Calculated properties

## NbCoSn [F4̄3m, No. 216]
the RPA on a second structure type (on r2SCAN's orbitals) results
ΔE_RPA (ZrBeSi-type phase − this phase): 245 meV per atom
absolute RPA energy difference relative to the ZrBeSi-type structure: 245 meV per atom